buckled-dimer p(2×2) phase of the pristine Ge(100) surface, etch step Br2(g) → 2 Br (each on 1 Ge) (Br2 breaking its Br-Br bond), 1.28 nm² cell by r2SCAN+rVV10 (remark: not checked against measurements) => energy of the same dissociation (from the separated reactants to its lowest product found, which may be bonded otherwise than in the equation) -4.05 eV
amorphous HfO2 with an unpassivated surface, etch step ClF3(g) → ClF (near the surface, with no covalent bond to it) + F (on 1 Hf) + F (on 1 O) (ClF3 breaking its Cl-F bond), 1.19 nm² cell by RPBE//r2SCAN+rVV10 (remark: not checked against measurements; one patch of a glass that a learned potential made) => energy of the same dissociation (from the separated reactants to its lowest product found, which may be bonded otherwise than in the equation) -1.95 eV